DFT results

Calculations on CoAg (space group R-3m) with LDA yield an orbital magnetic moment of the most magnetic element of 0.087 Bohr magnetons.
Calculations on MnRhCoSi (space group F-43m) (under biaxial strain of -3% in the (001) plane) with PBEsol yield an orbital magnetic moment of the most magnetic element of 0.021 Bohr magnetons and an E_strained − E_unstrained of 18.13 meV/atom.